Simulation summary

| crystal | symmetry | case | method | volume [Å³/atom] |
|---|---|---|---|---|
| MoPd₃ | P6₃/mmc | - | LDA | 14.2 |
| Ga₄NP₂As | Cm | +1.2% biaxial strain parallel to (001) | PBEsol | 18.4 |